Formula; Symmetry; Case; Functional; Remark; Result
Rb4Th2(P2Se6)3; P-1; As on Se's site, site 2i at 0.11 0.27 0.83, in the growth that favours it most; r²SCAN+rVV10 with HSE06 band edges; -; formation energy with Fermi level in mid gap 1.09 eV
PdSrSi3; I4mm; (001) surface, outermost layer a half-occupied layer of Sr, subsurface Si and, on the other side, outermost layer a half-occupied layer of Sr, subsurface Pd; r2SCAN; -; "mean surface energy 1.17 J/m²; mean tensile surface stress averaged over directions 0.3 N/m"
GaAs; -; Zr migration by the interstitial mechanism, zinc-blende, charge +1, unpaired electrons: 3; RPA+ on r²SCAN's orbitals; If the spin changes on the way, to 1 unpaired electrons, the barrier in r2SCAN could be as low as 1.26 eV; migration barrier (in all three dimensions) 2.16 eV
Bi3SbTe6; P2_1/m; -; r²SCAN+rVV10; -; "layer ionisation energy 4.78 eV; layer electron affinity 4.27 eV; layer thickness between outermost nuclei 11.73 Å; layer spacing in the crystal 12.31 Å; shortest contact between layers 3.48 Å"
Pd2BaSbP; I4/mmm; (001) surface, outermost layer a half-occupied layer of Ba, subsurface Pd; r2SCAN; -; work function 1.4 eV
AlZnEr; P6_3/mmc; (10-10) surface, outermost layer a half-occupied layer of Er, subsurface ZnAl; r2SCAN; -; tensile surface stress averaged over directions 1.1 N/m
diamond cubic Si; -; Sn–Fe complex (Sn_{Si}–Fe_{i}); r2SCAN; -; "binding energy (positive if they attract) (Sn_Si(0) + Fe_i(+1) → Sn_Si–Fe_i(+1)) 0.07 eV; binding energy (positive if they attract) (Sn_Si(0) + Fe_i(0) → Sn_Si–Fe_i(0)) -0.06 eV"
NiCo7Si16; Fm-3m; (100) surface, outermost layer a half-occupied layer of Co, subsurface 8 Si; r2SCAN; -; tensile surface stress averaged over directions 0.8 N/m
Ba3B2O6; R-3c; (01-12) surface, outermost layer O, subsurface Ba; r2SCAN; -; outer atoms move out from slab middle (O) -0.26 Å
Ag2NO3Br; Pnma; S at the O position (SO), defect on 8d at 0.07, 0.04, 0.62, atomic chemical potentials from the phases the material would decompose to; r²SCAN with HSE06 band edges; "further charges may be stable; By its imaginary polar vibration the perfect crystal would distort at 0 K, and these numbers are for the undistorted form"; formation energy with Fermi level in mid gap 7.19 eV
ZnLaPO; P4/nmm; (102) surface, outermost layer ZnO, subsurface P, from the bulk band edges; HSE06; -; ionization potential 4.2 eV
Ba0.514Sn0.486Te; Fm-3m; random solid solution; r²SCAN+rVV10; -; "mean nearest neighbour distances (Sn–Te) 3.29 Å; mean nearest neighbour distances (Ba–Te) 3.45 Å"
m-ZrO2; -; Ca–H complex (Ca_{Zr}–H_{i}); HSE06; the host may rearrange around Ca_Zr(0); binding energy (positive if they attract) (between neutral defects) 3.93 eV
Pt5Pu; P6/mmm; (0001) surface, outermost layer PuPt2, subsurface 3 Pt; r2SCAN; -; work function 4.7 eV
Hf3GeO8; I-42m; (101) surface, ending in O over Hf, from the bulk band edges; HSE06; -; ionization potential 7.6 eV
Pd3CaP; Aea2; (011) surface, outermost layer Pd, subsurface 2 Pd, Pd and PdP and, on the other side, outermost layer P, subsurface CaPd; r2SCAN; -; "mean surface energy 1.30 J/m²; mean tensile surface stress averaged over directions 0.9 N/m"